Cd3BeS4 in P-43m, Ni on Cd's site; r2SCAN with HSE06 band edges; zero-phonon line for electron capture in charge state +1 2.28 eV; reorganization energy for electron capture by the q = +1 defect 0.49 eV; average phonon energy for electron capture in charge state +1 22 meV; lower-bound Huang-Rhys factor for capture of an electron by the defect with charge +1 21.9; classical electron capture barrier for charge state +1 1.61 eV; peak photon energy emitted if electron capture by the +1 charge state is radiative 1.79 eV
perovskite InLaO3, interstitial H atom; DFT-HSE06; (+1/−1) level relative to the valence band maximum 3.92 eV; (+1/−1) level's depth below the conduction band minimum 0.39 eV
VZnO3 in P-1, triclinic; DFT-r2SCAN; average volume per atom 10.6 Å^3/atom
NaLi3SiO4 in I41/a, Li on Si's site; r2SCAN with HSE06 band edges; (+2/+1) level relative to the valence band maximum 0.85 eV; (+2/+1) level's depth below the conduction band minimum 5.62 eV; (+1/0) level relative to the valence band maximum 1.58 eV; (+1/0) level's depth below the conduction band minimum 4.89 eV; (0/−1) level relative to the valence band maximum 2.29 eV; (0/−1) level's depth below the conduction band minimum 4.18 eV
AlZnON in Pmc21, orthorhombic, N on the O site; r2SCAN with HSE06 band edges; zero-phonon line for electron capture in charge state 0 2.24 eV; reorganization energy for electron capture by the q = 0 defect 0.45 eV; average phonon energy for electron capture in charge state 0 70 meV; lower-bound Huang-Rhys factor for capture of an electron by the defect with charge 0 6.5; classical electron capture barrier for charge state 0 1.76 eV; peak photon energy emitted if electron capture by the 0 charge state is radiative 1.79 eV
CsCl, neutral vacant Cl site, CsCl-type, net charge 0, unpaired electrons: 1; DFT-HSE06 (remark: this method missed its lab check); E_f (μ = 1/2 E(Cl2), free molecule) 4.60 eV
ZrHfO4 in Pc, monoclinic, Ta–vacancy defect pair (Ta_Hf–Va_Hf), ordered alloy structure; DFT-HSE06 (remark: Ta_Hf–v_Hf(-4) may not be converged; v_Hf can rearrange into a lower defect); association energy (Ta_Hf (q = 0) + Va_Hf (q = -4) ⇌ (Ta_Hf–Va_Hf) (q = -4), isolated defects minus complex) 0.19 eV
MgCa2BaSi2O8 in P-3, trigonal, vacant Ca site; DFT-HSE06; (+2/0) level relative to the valence band maximum 0.27 eV; (+2/0) level's depth below the conduction band minimum 6.67 eV; (0/−1) level relative to the valence band maximum 1.22 eV; (0/−1) level's depth below the conduction band minimum 5.72 eV; (−1/−2) level relative to the valence band maximum 1.35 eV; (−1/−2) level's depth below the conduction band minimum 5.58 eV